Simulation summary

r2SCAN predicts that an O atom (bonded to 1 Ga and 2 Zn at 1.79 to 1.96 Å) in a-InGaZnO4 obtained at a quenching rate of 270 K ps⁻¹ (quenched structure 7, no defects) (remark: such values missed their lab check; a learned potential made the glass) has a ¹⁷O C_Q of 5.53 MHz and a quadrupolar asymmetry of 0.27.